DFT results

a bilayer of H-WSeTe (Te-W-Se from the bottom) on H-WSeTe (Se-W-Te from the bottom) sliding from AbA BaB to AbA CbC stacking (registry given bottom first, anions in caps) was studied in optB86b-vdW (remark: not checked against measurements; sensitive to the choice of valence shells), where its interlayer adhesion energy in AbA BaB stacking equals 26.52 meV Å⁻², its E$_{barrier}$ for sliding from AbA BaB equals 52.48 meV per unit cell, its interlayer slip barrier per unit area from the AbA BaB-stacked structure equals 5.210 meV Å⁻², its barrier to interlayer slip out of AbA CbC stacking equals 0.56 meV per unit cell and its maximum interlayer shear stress for sliding out of AbA BaB stacking equals 925 MPa.

Within optB86b-vdW, single-layer GaSe-structured AlTe atop a polar single layer of α-In$_2$Se$_3$-structured In$_2$S$_3$ (GaSe-type AlTe on the polar layer's sixfold side, polar-layer dipole pointing away from it, 1×1 on 1×1, polar layer strained to fit) (remark: not checked against measurements; rough, as the gap is nearly or fully closed; sensitive to the choice of valence shells) is found to have an interlayer binding energy of 22.51 meV Å⁻² and a van der Waals gap (distance between facing atomic planes) of 2.940 Å.